crystal  system  functional  remark  gallium-69 hyperfine parameter along the principal axis of weakest coupling [MHz]  ⁶⁹Ga A-tensor eigenvalue of intermediate magnitude [MHz]  principal value of A(⁶⁹Ga) with the greatest magnitude [MHz]
wurtzite GaN  Li_Ga, charge 0, spin 1, about Cs symmetry, nucleus: Ga with 4 N at 1.89 to 1.97 Å, 3.86 Å from the atom with the most spin, mean of 2 alike  HSE  the isotropic part lacks core polarization  -4.93  -5.45  -5.71